r2SCAN gives Rh6Pd5 in P-1 an elongation of the equilibrium shape of 1.052, a flatness of the equilibrium shape of 1.07, a mean surface energy of the equilibrium shape of 1.99 J/m², a formation energy of a 5 nm particle of 0.319 eV per atom and a sphericity of the equilibrium shape of 0.93.